LaNb<sub>2</sub>O<sub>6</sub> (C2/m, #12) by r2SCAN meta-GGA → ΔH<sub>f</sub> -3.14 eV atom⁻¹
SrCa2Se3 (P-3m1) by r2SCAN with spin–orbit coupling → band gap E<sub>g</sub> including spin-orbit coupling (r2SCAN) 2.39 eV
YAg<sub>2</sub>Zn<sub>4</sub> (I4/mmm, #139) by r2SCAN meta-GGA → 4d orbital population per Y atom (occupied states) 2.8, normalized first moment of the occupied Y 4d projected density of states about E<sub>F</sub> -2.39 eV, 4d orbital population per Ag atom (occupied states) 9.8, normalized first moment of the occupied Ag 4d projected density of states about E<sub>F</sub> -5.23 eV, 3d orbital population per Zn atom (occupied states) 10, normalized first moment of the occupied Zn 3d projected density of states about E<sub>F</sub> -7.71 eV
V2Mo2Al (C2/m) by r2SCAN meta-GGA → elastic constant C<sub>46</sub> 3.9 GPa